DFT results

HSE06 predicts that orthorhombic MoNiRu2 (Imm2, #44) has a DOS near EF (about ±0.2 eV) of 0.892 states/eV per atom and an average Fermi velocity of 4.187 10⁵ m/s.
PBEsol predicts that a thin film exposing the (001) face of Ge6Ta2Ti (~14 Å thick ({0001} of the parent hexagonal lattice), outermost Ta replaced by Nb) has a ⟨dNN⟩ of 2.630 Å, a z_max − z_min of the atomic positions of 11.45 Å and a shortest interatomic distance between a substituted site and the remainder of the film of 2.575 Å.
PBEsol gives neutral F in an interstitial position (F_{i}) in rock-salt InN (32-atom supercell, referenced to the pure elements) a formation energy E_f of 1.5 eV.
r2SCAN predicts that La2Pd4Zn3Hg (C222) has a V/N of 20 Å3/atom.
PBEsol+DMFT predicts that a neutral Ni vacancy (next to 6 Fe and 6 Ni) in Fe2Ni7 (P-31m) (27-atom cell) has a highest long-lived on-site d-electron moment in the paramagnetic (PM) phase of 2.347 μB and a largest instantaneous d-shell magnetic moment of 2.656 μB.
r2SCAN gives a neutral C interstitial in LaPt2ZnSi (P4/nmm) (30-atom cell, from the pure elements) a formation energy E_f of 1.4 eV.
PBEsol predicts that tetragonal AlLaMgPd2(100) surface (P4/nmm, #129) (10.7 Å thick film) has a DOS near EF (about ±0.2 eV) of 0.618 states/eV per atom.
LDA predicts that tetragonal LiMnPt2Sn2 (P-4m2, #115) has a DOS near EF (about ±0.4 eV) of 0.602 states/eV per atom, an electron spin polarization in an energy window around EF of -21.93 % and a highest spin magnetic moment among all atomic sites of 3.518 μB.